Simulation summary

Si (elemental silicon) (C2/m), (001) facet, 4.7 Å film, hydrogen-capped
functional: PBE
valence band maximum below the vacuum level: 5.26 eV

MgTiO3 (magnesium metatitanate), film, in (0001) orientation,, about 9 Å thick, with Ge for the outermost Ti
functional: rev-vdW-DF2
valence band maximum below the vacuum level: 7.47 eV